First-principles data

Mn2Au3Al (space group #99) by PBEsol+DMFT → largest long-lived d-shell local moment in the paramagnetic state 3.855 μB, largest unscreened (instantaneous) d-shell local moment 3.939 μB
SrAgCrSe3 (space group #11), Br(Se) (next to 3 Ag and 1 Cr), dopant: Br, 16.7% by PBEsol+DMFT → largest long-lived d-shell local moment in the paramagnetic state 3.972 μB, largest unscreened (instantaneous) d-shell local moment 4.076 μB
MnPt2Sn4 (space group #166) by PBEsol+DMFT → largest long-lived d-shell local moment in the paramagnetic state 3.620 μB, largest unscreened (instantaneous) d-shell local moment 3.746 μB
Nb8Pd, film, in (001) orientation,, approximately 14 Å thick, {110} in cubic notation, with tantalum replacing the outermost niobium by PBEsol+DMFT → largest long-lived d-shell local moment in the paramagnetic state 0.120 μB, largest unscreened (instantaneous) d-shell local moment 1.739 μB, quasiparticle mass renormalisation 1.065